{"compound": "Cd1 O6 Sn2 Zn1", "space_group": "R32, No. 155", "method": "hybrid DFT (HSE06)", "cell volume per atom [Å³ per atom]": 12}
{"compound": "Nb1 Sc1 Si1 (100) surface", "space_group": "P4/nmm, No. 129", "system": "9.6 Å film", "method": "hybrid DFT (HSE06)", "theoretical energy gap [eV]": 0.0}
{"compound": "F6 Na2 Th1", "space_group": "P-31m, No. 162", "system": "neutral Na vacancy (VNa), 27-atom cell, from the pure elements", "method": "mBEEF", "remark": "doubtful: it includes the strain energy of another functional's geometry", "energy of formation [eV]": 7.6}
{"compound": "Ga3 In5 N8", "space_group": "Pm, No. 6", "system": "neutral In vacancy (VIn) (site 2 of 5), 32-atom cell", "method": "DFT (PBEsol)", "remark": "doubtful: the moment doesn't fit the electron count, so bands are partly filled on this k-mesh", "total spin magnetic moment of the cell [μB]": 2.895, "maximum local spin moment [μB]": 0.579}